Simulation summary

| Crystal | Space group | Case | Theory | Remark | Result |
|---|---|---|---|---|---|
| ZnKP | P6̄m2 | - | MACE-MPA-0+D3(BJ) (machine-learned potential) | - | ΔEf -0.44 eV atom⁻¹ |
| CuNiSr₂As₂ | P6̄m2 | - | GAM | - | V/N 23.3 A^3/atom |
| InZnRh₂ | P4/mmm | -1% (110) biaxial strain | r²SCAN | - | out-of-plane strain normal to (110) 0.807 % |
| MgK2ZnF6 | Fm-3m | - | HSE06 | - | unit-cell edge length a 8.084 Å; D_calc 3.544 g/cm3; mean distance to the closest neighbouring atom 2.174 Å; mean interatomic distance between fluorine and its 2 nearest neighbouring atoms 2.021 Å |
| CdIn₂F₄ | I4/mmm | +1.2% (001) biaxial strain | LDA | - | V/N 15.9 A^3/atom |
| rhombohedral molybdenum disulphide | - | uniaxial strain ∥ [112̄0]: +3%, transverse dimensions constant | B3LYP | - | theoretical band gap 1.66 eV |
| AlRh₂Si₂ | P3̄m1 | - | HISS | without LO-TO splitting | ω_max(Γ) 395 cm⁻¹ |
| TaNbP2 | Pmm2 | -0.75% biaxial strain in the (010) plane | PET-OMat-S (machine-learned potential) | - | V/N 15.9 A^3/atom |